compound  space group  case  theory  remark  result
rhombohedral Na3MoO3F3  R3  -  r2SCAN meta-GGA  -  square root of the c-axis mean-square displacement (MSD) of F at 298 K 0.114 Å; rms vibrational amplitude of fluorine in a direction perpendicular to c at 298 K 0.115 Å
tetragonal TiCo4Zn3  I4/mmm  -  r2SCAN meta-GGA  -  energy above the hull (EAH) 82 meV/atom
monoclinic LaCe2O4Br  P2/m  -  r2SCAN+U shifted to the HSE06 gap  -  calculated absorption edge offset above Eg 0.33 eV; direct absorption onset at α = 10 μm⁻¹ 5.93 eV; optical absorption coefficient for vertical transitions at a wavelength of 589 nm 0.31 per μm; ideal solar cell efficiency for a 0.5 μm thick absorber with direct absorption only 15.1 %
1L-PdS2/1L-BiTeI  -  -  HSE06 with a spin-orbit shift  -  calculated band gap of BiTeI 0.974 eV; calculated band gap of PdS2 2.214 eV
cubic Sc3Ga5O12  Ia-3d  Cl on the O site (ClO), growth conditions giving the lowest defect formation energy  r2SCAN with HSE06 band edges  further charges may be stable  E_f(q = +1, EF = E_VBM) -1.17 eV
Sr4SbSe2  Cmcm  -  r2SCAN+rVV10  -  magnetic moment per atom 0.00 Bohr magnetons per atom
BaAu2Zn3  P6/mmm  -  r2SCAN meta-GGA  -  magnitude of the Au quadrupole coupling constant 155 MHz; highest nuclear quadrupole resonance frequency of gold 77.3 MHz
monoclinic GaNbO4  C2/m  O-site vacancy (VO), Wyck. 4i, x/a = 0.14, y/b = 0, z/c = 0.02  HSE06 hybrid DFT  -  trap level Et − Ev (−1/−2) 4.76 eV; trap depth Ec − Et (−1/−2) 0.36 eV
orthorhombic Ti3IrO  Cmcm  -  r2SCAN meta-GGA  -  EFG Vzz (Ir) 23.1 ×10²¹ V/m²; iridium electric field gradient (EFG) asymmetry parameter 0.67; magnitude of the Ir quadrupole coupling constant 455 MHz; highest nuclear quadrupole resonance frequency of iridium 244 MHz
monoclinic Sr2Bi2O2S3  C2/m  -  r2SCAN shifted to the HSE06 gap + spin-orbit coupling  -  direct absorption onset at α = 10 μm⁻¹ 2.66 eV; optical absorption coefficient for vertical transitions at a wavelength of 589 nm 6.4 per μm
tetragonal FePt12In3  P4/mmm  -  r2SCAN + spin-orbit coupling  -  magnetocrystalline anisotropy K -1.07 MJ/m³; magneto-crystalline anisotropy energy E_MCA -1.7 meV per magnetic atom
monoclinic Y4SnTe4  C2/m  -  HSE06 + spin-orbit coupling  -  intrinsic Seebeck coefficient at 600 K with DOS scattering -2 μV/K
monoclinic GaH2P3O10·2H2O  P2/c  mobile holes (h⁺)  r2SCAN + spin-orbit coupling  The holes are so heavy that they may hop rather than move in bands, which the calculation assumes  peak τ-scaled power factor σS²/τ at 600 K 6.5 ×10¹⁰ W/(m K² s); peak τ-scaled power factor σS²/τ at 900 K 6.6 ×10¹⁰ W/(m K² s)
DyRh4B4  P42/nmc  -  r2SCAN meta-GGA  -  Re(ε) at 633 nm -0.27
BiInO3 (110) covered by Pb2OClF (010)  -  -  r2SCAN+rVV10 with HSE06 band edges  this method missed its lab check  CBO (Pb2OClF relative to BiInO3) -0.66 eV
tetragonal Fe5Co2  I4/mmm  -  r2SCAN + spin-orbit coupling  -  magnetocrystalline anisotropy K -0.25 MJ/m³; magneto-crystalline anisotropy energy E_MCA -0.018 meV per magnetic atom
ZrCo3Ga2  P-3m1  -  r2SCAN + spin-orbit coupling  -  Zr orbital moment for magnetization along [0.50 1 −0.56] -0.001 μ_B; orbital magnetic moment of zirconium with spins along the a axis -0.002 μ_B
tetragonal Ti3Mn2Ir  P4/mmm  193Ir Mössbauer effect  r2SCAN meta-GGA  -  QS(Ir) -1.63 mm/s; EFG Vzz (Ir) -10.6 ×10²¹ V/m²; iridium electric field gradient (EFG) asymmetry parameter 0.00
tetragonal ZrV4Mn5  P4/mmm  -  r2SCAN + spin-orbit coupling  -  zirconium orbital moment m_orb for S ∥ c -0.029 μ_B; orbital magnetic moment of zirconium with spins along the a axis -0.018 μ_B
AuIn2 (111)/single-layer PbI2 contact  -  -  r2SCAN+rVV10 with HSE06 band edges  this method failed a lab check: a barrier's change between two contacts, against spectra  Schottky barrier height for electrons -0.142 eV
tetragonal Rh2PtInB  P4/mmm  -  r2SCAN meta-GGA  -  EFG Vzz (B) 0.01 ×10²¹ V/m²
rhombohedral Sr3PdPt6B2  R-3m  -  r2SCAN meta-GGA  -  EFG Vzz (B) -0.22 ×10²¹ V/m²; magnitude of the B quadrupole coupling constant 0.218 MHz; highest nuclear quadrupole resonance frequency of boron 0.109 MHz
trigonal LaNiIO6  P312  -  r2SCAN meta-GGA  -  La RMS displacement per axis at 298 K 0.079 Å; Ni RMS displacement per axis at 298 K 0.075 Å; I RMS displacement per axis at 298 K 0.063 Å; O RMS displacement per axis at 298 K 0.092 Å
orthorhombic Co2AlB2  Cmmm  -  r2SCAN meta-GGA  -  lowest-energy plasmon 15.16 eV